When the initial uptake of bis(tert-butylimido)bis(dimethylamido)molybdenum after the inhibitor aniline (100 Pa; a full layer wherever it stays) on bare TiN(100) versus amorphous Al2O3 with 7.2 OH per nm² (precursor at 10 Pa) is calculated with transition-state theory on rev-vdW-DF2//r2SCAN+rVV10 (no better than guessing on published processes) (remark: this method missed its lab check on sticking probabilities; first steps on ideal surfaces, not a film's selectivity; one patch of a glass that a learned potential made; the limits are for a further step that takes 1 s or no time; the slab has a lower form; this approach missed its lab check on selectivity; uptake on TiN(100) may be too low), the lower bound on log₁₀(r_TiN(100)/r_Al2O3) at 250 °C is -61.0, the lower bound on log₁₀(r_TiN(100)/r_Al2O3) at 350 °C is -51.4, the upper bound on log10(r_TiN(100)/r_Al2O3) at 250 °C is -59.7 and the upper bound on log10(r_TiN(100)/r_Al2O3) at 350 °C is -50.3.
We ran optB88-vdW//rev-vdW-DF2 on RhH(PF3)* dissociation to Rh(PF3)* + H* on the RhAl(110) surface exposing both Al and Rh (remark: the same calculation in rev-vdW-DF2 missed its lab check) and found that its intrinsic activation energy of the surface step, from the adsorbed reactant is 0.30 eV.